Compound; Case; Functional; Remark; Result
reaction in water in which HF, acting with H3PO4, cleaves the Si–O bond of a Si(OSiH3)2F-OSiH3 cluster used to model SiO2; with 3 extra water molecules treated explicitly, 1 mol L⁻¹ preassembled etchant, via an associative pathway; r2SCAN-D4/SMD//B3LYP-D4; this method missed its lab check; "free energy of the pre-reaction complex with respect to the isolated reactants at 25 °C 29.9 kJ mol⁻¹; G(TS1) − G(separated reactants) for Si–F bond formation with H transfer at 25 °C 53.7 kJ mol⁻¹; free energy of intermediate 1 (adduct) at 25 °C with respect to the separated reactants 37.7 kJ mol⁻¹; free energy of intermediate 2 (an adduct) with respect to the isolated reactants at 25 °C 44.8 kJ mol⁻¹; G_rel of the 3rd TS (Si-O bond-breaking step, T = 25 °C, zero at isolated reactants) 55.6 kJ mol⁻¹; Gibbs free energy of the product complex relative to the separated reactants at 25 °C 30.7 kJ mol⁻¹"
Sn silicate Sn-O bond cleavage by HCl (Sn(OH)3-OSi(OH)3 cluster, water as solvent); reactants plus 3 explicit H2O, preformed etchant complex conc. 1 M, incoming group attaches to the metal first; ωB97M-V/SMD//B3LYP-D4; "this method missed its lab check; includes the metal's uptake of water; the metal may hold too few waters; forms with a further bridge, which can be much lower, were left out"; "free energy of the pre-reaction complex with respect to the isolated reactants at 25 °C -68.2 kJ mol⁻¹; ΔG‡(TS1) vs. separated reactants (Sn–Cl formation, 25 °C) -33.3 kJ mol⁻¹; ΔG for forming the first intermediate, with the bond unbroken and a new non-water ligand on the metal, from the separate reactants at 25 °C -89.1 kJ mol⁻¹; free energy of the second transition state (2 hydrogen transfers) with respect to the isolated reactants at 25 °C -50.7 kJ mol⁻¹; G_rel of intermediate 2 after coordination of a new non-water ligand to the metal and before bond cleavage (25 °C, reference: separated reactants) -57.7 kJ mol⁻¹; G_rel of the 3rd TS (Sn-O bond-breaking step, T = 25 °C, zero at isolated reactants) -37.6 kJ mol⁻¹"
B-O bond-breaking reaction of water with the borosilicate glass model B(OH)2-OSi(OH)3 in aqueous solution (aided by HF); 3 added explicit waters, c(etchant) = 1 mol/L, along the associative path; ωB97M-V/SMD//B3LYP-D4; this method missed its lab check; "free energy of the pre-reaction complex with respect to the isolated reactants at 25 °C 19.5 kJ mol⁻¹; ΔG‡(TS1) vs. separated reactants (B–O formation, 25 °C) 54.0 kJ mol⁻¹; Gibbs free energy of the intermediate (adduct) relative to the separated reactants at 25 °C 45.3 kJ mol⁻¹; ΔG‡ of TS2 (B–O scission with 3 H transfers, 25 °C) measured from the separated reactants 55.9 kJ mol⁻¹; Gibbs free energy of the product complex relative to the separated reactants at 25 °C 22.4 kJ mol⁻¹"
Si–O bond cleavage in Si(OSiH3)(OH)2-OSiH3 (a cluster model of SiO2) by HF in aqueous solution; no further explicit waters, etchant at 1 mol/L, associative path; ωB97M-V/C-PCM//B3LYP-D4; this method missed its lab check; "free energy of the pre-reaction complex with respect to the isolated reactants at 25 °C 9.6 kJ mol⁻¹; G(TS1) − G(separated reactants) for Si–F bond formation with H transfer at 25 °C 104.7 kJ mol⁻¹; Gibbs free energy of the intermediate (adduct) relative to the separated reactants at 25 °C 13.6 kJ mol⁻¹; ΔG(TS2, Si–O cleavage + H transfer) vs. separated reactants at 25 °C 99.3 kJ mol⁻¹; Gibbs free energy of the product complex relative to the separated reactants at 25 °C -0.9 kJ mol⁻¹"
the aqueous cleavage of the Si-C bond of Si(OSiH3)2(OH)-CH3 (a cluster model of a low-k organosilicate) by HF2⁻; 3 further explicit waters, etchant at 1 mol/L, associative path; ωB97M-V/C-PCM//B3LYP-D4; this method missed its lab check; "free energy of the pre-reaction complex with respect to the isolated reactants at 25 °C 30.3 kJ mol⁻¹; G(TS1) − G(separated reactants) for Si–F bond formation with H transfer at 25 °C 88.9 kJ mol⁻¹; Gibbs free energy of the intermediate (adduct) relative to the separated reactants at 25 °C 57.0 kJ mol⁻¹; relative free energy of TS2 at 25 °C (Si-C cleavage and H transfer, separated reactants taken as zero) 167.8 kJ mol⁻¹; Gibbs free energy of the product complex relative to the separated reactants at 25 °C -73.8 kJ mol⁻¹"
aqueous-phase reaction of H3PO4, aided by H3O⁺, with the silicon nitride model compound Si(NH2)2F-NHSiH3 to break the Si–N bond; with 3 extra water molecules treated explicitly, 1 mol L⁻¹ preassembled etchant, via an associative pathway; PBE0-D3(BJ)/SMD//B3LYP-D4; this method missed its lab check; "free energy of the pre-reaction complex with respect to the isolated reactants at 25 °C -24.9 kJ mol⁻¹; free energy of intermediate 1 (adduct) at 25 °C with respect to the separated reactants -52.0 kJ mol⁻¹; free energy of the second transition state (3 hydrogen transfers) with respect to the isolated reactants at 25 °C -50.0 kJ mol⁻¹; free energy of intermediate 2 (an adduct) with respect to the isolated reactants at 25 °C -88.1 kJ mol⁻¹; relative Gibbs energy of the third transition state (Si-O bond formation, 25 °C, separated reactants = 0) -39.0 kJ mol⁻¹; Gibbs energy ΔG at 25 °C of the third intermediate (an adduct) referenced to infinitely separated reactants -82.7 kJ mol⁻¹"
aqueous acid attack by H3O⁺ on cluster-modeled SiO2 (SiF3-OSi(OH)3) with hydrolytic Si-O bond rupture; 3 added explicit waters, c(etchant) = 1 mol/L, along the associative path; ωB97M-V/C-PCM//B3LYP-D4; "this method missed its lab check; probably too high, as the hydronium must stay beside the bond"; "free energy of the pre-reaction complex with respect to the isolated reactants at 25 °C 38.0 kJ mol⁻¹; ΔG‡(TS1) vs. separated reactants (Si–O formation, 25 °C) 59.3 kJ mol⁻¹; free energy of intermediate 1 (adduct) at 25 °C with respect to the separated reactants 52.7 kJ mol⁻¹; free energy of the second transition state (2 hydrogen transfers) with respect to the isolated reactants at 25 °C 69.9 kJ mol⁻¹; free energy of intermediate 2 (an adduct) with respect to the isolated reactants at 25 °C 72.9 kJ mol⁻¹; Gibbs free energy of TS3 (H transfer) relative to the separated reactants at 25 °C 83.0 kJ mol⁻¹"
the aqueous cleavage of the Si-Si bond of Si(OSiH3)(SiH3)2-SiH3 (a cluster model of silicon under its native oxide) by OH⁻; 3 further explicit waters, etchant at 1 mol/L, associative path; r2SCAN-D4/SMD//B3LYP-D4; this method missed its lab check; "free energy of the pre-reaction complex with respect to the isolated reactants at 25 °C 33.6 kJ mol⁻¹; free energy of intermediate 1 (adduct) at 25 °C with respect to the separated reactants 19.8 kJ mol⁻¹; free energy of the second transition state (Si–Si bond breaking) with respect to the isolated reactants at 25 °C 36.7 kJ mol⁻¹; G_rel of intermediate 2 after bond scission and attachment of a new group to the center (25 °C, reference: separated reactants) 12.0 kJ mol⁻¹; Gibbs free energy of the product complex relative to the separated reactants at 25 °C -97.3 kJ mol⁻¹"